Calculated properties

Pd2Al3 (P-3m1, No. 164), D5₁₃ lattice, sheared in [-12-10] on (0001) with the cell free to relax all other stresses | r2SCAN meta-GGA (remark: the indices depend on the axes' setting, which may be turned 180° about c from the usual one) | Cauchy shear stress at 1.4% shear strain: 1.03 GPa | Cauchy shear stress at 3.5% shear strain: 2.54 GPa | Cauchy shear stress at 7% shear strain: 4.93 GPa | Cauchy shear stress at 10.5% shear strain: 7.25 GPa | Cauchy shear stress at 14% shear strain: 9.10 GPa | Cauchy shear stress at 17.5% shear strain: 10.3 GPa
TaN (P-62m, No. 189), ε polymorph, slip plane (01-10), shear direction [2-1-10], all other stresses zero | r2SCAN meta-GGA | Cauchy shear stress at 21% shear strain: 32.1 GPa | Cauchy shear stress at 24.5% shear strain: 35.8 GPa | Cauchy shear stress at 25.6% shear strain: 36.2 GPa | Cauchy shear stress at 28% shear strain: 35.0 GPa
CoFe (Pm-3m, No. 221), under (110)[001] shear, all other stress components relaxed | DFT (PBEsol) (remark: past the first instability in PBEsol) | Cauchy shear stress at 21% shear strain: 20.3 GPa | Cauchy shear stress at 24.5% shear strain: 20.7 GPa | Cauchy shear stress at 28% shear strain: 20.4 GPa | Cauchy shear stress at 31.5% shear strain: 19.5 GPa
TiO2 (P42/mnm), rutile-type structure, in shear on (001) along [010], other stresses relaxed | RPBE | Cauchy shear stress at 1.4% shear strain: 1.54 GPa